At the vdW-DF level, a neutral interstitial hydrogen atom (Hᵢ) in TaHf₄Se₁₀ in C2/m (relative to the pure elements, supercell of 30 atoms) (remark: doubtful: it includes the strain energy of another functional's geometry) shows a defect formation enthalpy ΔH_f of 0.84 eV.

According to DFT-LDA, phosphorus on the sulfur site (P(S)) (site 2 of 6) in Zn₅Cd₃S₆Te₂ in P3m1 (1 out of 18) (remark: doubtful) has a net spin magnetic moment per cell of 0.126 Bohr magnetons and a largest single-site spin moment (m_max) of 0.043 Bohr magnetons.

According to HSEsol, CuCoRu₂(112̄0) surface in P6̄m2 (7.8 Å thick layer) (remark: doubtful: it includes the strain energy of another functional's geometry) has a surface energy γ of 2.08 J/m^2.

According to optB88-vdW, palladium on the iridium site (Pd(Ir)) (12-fold site) in Ir₅Hf₃B₂ in P4/mbm (with 10% palladium) has an electronic density of states near the Fermi level (within about 0.4 eV) of 0.389 states/eV per atom.

At the DFT (r2SCAN) level, zirconium on the niobium site (Zr(Nb)) in NbHf₂C₃ in P3̄m1 (1 out of 4) shows an electronic density of states near the Fermi level (within about 0.4 eV) of 0.210 states/eV per atom.

According to DFT (r2SCAN), AlScYN₃ in Cm has a transverse sound velocity v_t of the polycrystalline aggregate of 4.770 km s⁻¹ and a Debye temperature from elastic constants of 691.3 K.

At the PET-OMAD-S (machine-learned potential) level, lanthanum on the scandium site (La(Sc)) (14-fold site) in Ru₄VSc₃ in P4/mmm (1 out of 12) shows a ΔE_sub of 1.98 eV.

According to PET-OMat-S (machine-learned potential), Al₂In₄P₃Sb₃ in Cm has a volume of 29.1 Å3/atom.